Simulation summary

porous organosilicate glass (SiCOH) with a CH3:Si ratio of 2:3 (Si27C18O45H54 model), reaction Si-O + H2S → Si-SH + H-O of one molecule with one Si-O bond, at one 1.62 Å bond picked as typical, with the attacked Si bonded to 3 O and 1 C, and the leaving O to 2 Si at an angle of 141° to the bond | r²SCAN on r²SCAN+rVV10 geometries (remark: barely checked against measurements; the glass is a bond-switching model; probably about 0.2 eV too low, to judge by coupled cluster on molecules) | ΔE‡ (relative to the separated gas molecule and glass) 1.91 eV | activation energy E_a from the lowest-energy pre-reaction state at the bond 2.06 eV
Mo3Al (Pm-3n), Ca migration by the vacancy mechanism, on Mo's site, paired with a vacancy of Mo | optB86b-vdW on r²SCAN geometries (remark: not checked against measurements; an upper bound; activation energies built on it missed their lab check) | E_m along [010] 4.28 eV | E_m (3D), upper bound 4.59 eV | maximum saddle-point energy of the dopant-moving jumps, with the lowest dopant–vacancy pair as zero 2.47 eV